Calculated properties

With HSE06 hybrid DFT, we obtain for an iridium substitutional on cobalt in Co3MnHf2 in R-3m, #166 (1 in 12) an average DOS within approximately ±0.4 eV of the Fermi level of 0.397 states/eV per atom, a spin polarization near EF of -2.63 %, a cell spin magnetic moment of 24.57 Bohr magnetons and a largest local magnetic moment (spin contribution) of 3.495 Bohr magnetons.
With rVV10, we obtain for CuAsO2 in P-1, #2 a ΔHf of -0.9 eV/atom.
With DFT (PBEsol), we obtain for ordered YSc2PAs1.5Sb0.5 in Cm, #8 a ΔHf of -1.4 eV/atom.
With HSE06 hybrid DFT, we obtain for a (11-20)-oriented surface of VMnRbBr6 in P312, #149 (13.3 Å film) a largest local magnetic moment (spin contribution) of 4.654 Bohr magnetons.
With HSE12s, we obtain for a sheet of As2O3 in C2 (2 layers) an electron affinity χ of 1.7 eV.
Calculations on neutral antisite zirconium on the calcium sublattice in ZrY2CaP4 in P2/m, #10 (32-atom cell, from the pure elements) with DFT (PBEsol) yield a formation energy of -1.3 eV.
Calculations on a neutral gallium vacancy (site 1 of 8) in Ga40Mo8Ge in R-3, #148 (49-atom cell) with r2SCAN meta-GGA yield an average displacement of first-nearest-neighbor atoms away from the defect site of -0.088 Å and a greatest distance moved by any host atom of 0.118 Å.
With DFT-LDA, we obtain for a neutral selenium vacancy (site 1 of 5) in ordered Ga0.875Al0.125Se0.625S0.375 in P3m1, #156 (48-atom cell) a theoretical maximum gap around the Fermi energy of 0.602 eV and a theoretical E_LUMO − E_HOMO of 0.602 eV.
With r2SCAN meta-GGA, we obtain for C substituting for N (next to 4 Al) in Ga4Al3N3P4 in Cm (1 in 9) an a-axis length of 6.108 Å, a unit cell dimension b of 3.527 Å, a unit-cell edge length c of 20.80 Å, a mean distance between the dopant and its 4 nearest neighbours of 2.041 Å and a lattice volume change on a per-atom basis of 0.046 %.
Calculations on BaVS3 in Cmc21 with r2SCAN meta-GGA (remark: doubtful: this method may have relaxed the cell to another structure than the given one) yield a net magnetization of 0.2 Bohr magnetons per atom.
Calculations on ordered AlSi0.5Ge0.5O3 in P31m, #157 with rSCAN yield a harmonic average of the effective mass of holes over crystal directions of 0.781 m₀ and an E_mix (ref. AlGeO3 and AlSiO3, both P-31m) of -12.76 meV atom⁻¹.
With HSE06@PBE, we obtain for a 2D sheet of ordered W0.5Mo0.5S1.5Te0.5 in Cm, #8 (2 layers) a theoretical minimum direct band gap of 0.983 eV.